| formula | theory | computed electronic band gap [eV] |
|---|---|---|
| 2H-germanium carbide | evGW0@r²SCAN | 3.3 |